Compound  Functional  Remark  Unrelaxed work of adhesion [J/m2]  Vertical separation d_z at the interface [Å]  WF of the contact [eV]  Change in vacuum level upon adsorption of the 2D material [eV]
1L GeS supported on Re(10-10)  r2SCAN+rVV10  the sheet didn't stay whole  3.401  1.662  4.881  -0.806
monolayer α-In2Se3 (tetrahedral In down) on Cu(110)  r2SCAN+rVV10  -  0.904  2.308  4.484  1.035